PET-OMat-S (machine-learned potential) run on monoclinic HfTa₂Se₄ (C2/m, monoclinic) finished: lowest optical phonon at the zone centre (negative if imaginary) = 78.33 cm⁻¹